Simulation summary

AsHfPd (P-62m, No. 189) / DFT-r2SCAN / E_f -0.84 eV atom⁻¹
Cd2MgTe4Zn (Pmm2, No. 25) / AM05 / E_f -0.41 eV atom⁻¹
C20H28Br2O4 (P2_1/c, No. 14) / rVV10 / E_f -0.27 eV atom⁻¹
Al2Ca4Cu5Zn (Amm2, No. 38) / vdW-DF2 (remark: doubtful: it includes the strain energy of another functional's geometry) / E_f -0.33 eV atom⁻¹
BRh4Sc2Zn2 (I4/mmm, No. 139) / MACE-MPA-0 (machine-learned potential) / E_f -0.73 eV atom⁻¹
Bi3Sc4Se (Cmmm, No. 65) / mBEEF (remark: doubtful: it includes the strain energy of another functional's geometry) / E_f -0.97 eV atom⁻¹
AgCu2Se4Ti (I-42m, No. 121) / DFT-PBEsol / E_f -0.39 eV atom⁻¹
LiO8P3 (C2/m, No. 12) / DFT-r2SCAN / E_f -2.25 eV atom⁻¹
InPd6V (P4/mmm, No. 123) / DFT-PBEsol / E_f -0.39 eV atom⁻¹
CoNi6W (Fmmm, No. 69) / DFT-r2SCAN (remark: doubtful) / E_f 0.03 eV atom⁻¹
AgCdS2Tl (P2/c, No. 13) / MS2 (remark: doubtful: it includes the strain energy of another functional's geometry) / E_f -0.28 eV atom⁻¹
GeMg2PbSr (I4mm, No. 107) / DFT-r2SCAN / E_f -0.47 eV atom⁻¹
Cr5Au3 (P4/mmm) / MACE-MPA-0 (machine-learned potential) / E_f 0.24 eV atom⁻¹
MgCdZnPbS4 (I-4) / PET-OMAD-S (machine-learned potential) / E_f -0.77 eV atom⁻¹
AsLi2O4Y (P2/m, No. 10) / DFT-r2SCAN / E_f -2.20 eV atom⁻¹
PoYb (Fm-3m, No. 225) / DFT-HSE06 (remark: doubtful: it includes the strain energy of another functional's geometry) / E_f -1.53 eV atom⁻¹
ReSe8Ti4 (C2/m, No. 12) / PET-OMat-S (machine-learned potential) / E_f -0.94 eV atom⁻¹
Hg6SSeTe4 (P3m1, No. 156) / MS0 (remark: doubtful: it includes the strain energy of another functional's geometry) / E_f -0.20 eV atom⁻¹
PbHg3Te4 (P-43m) / DFT-PBEsol / E_f -0.11 eV atom⁻¹
Ag2HgSnSe4 (Pmn21) / MACE-MPA-0 (machine-learned potential) / E_f -0.26 eV atom⁻¹
Sc2NbB6 (P6/mmm) / DFT-r2SCAN / E_f -0.95 eV atom⁻¹
AlPt9Sn2 (P4/mmm, No. 123) / DFT-PBEsol / E_f -0.51 eV atom⁻¹
CuMnNi6 (P4/mmm, No. 123) / DFT-HSE06 / E_f -0.11 eV atom⁻¹
ScCuS2 (R-3m) / DFT-r2SCAN / E_f -1.41 eV atom⁻¹
Na2AlBO4 (I-4) / DFT (LDA) / E_f -2.65 eV atom⁻¹
AlInTeS5 (P1) / DFT-PBEsol / E_f -0.44 eV atom⁻¹
CsCl-type InLa (Pm-3m, No. 221) / AM05 / E_f -0.53 eV atom⁻¹
AgAl3Ba2In4 (P-4m2, No. 115) / BEEF-vdW / E_f -0.26 eV atom⁻¹
Al4CdCoO8 (F-43m, No. 216) / RPA@r2SCAN / E_f -2.77 eV atom⁻¹
Mo2O8Zr (C2/m, No. 12) / DFT-r2SCAN (remark: doubtful: it includes the strain energy of another functional's geometry) / E_f -2.58 eV atom⁻¹
C5H8Cl8V2O5 (P2_1/c, No. 14) / r2SCAN+D3(BJ) / E_f -0.92 eV atom⁻¹
Mo9Nb2Ti (Immm, No. 71) / DFT-HSE06 / E_f -0.11 eV atom⁻¹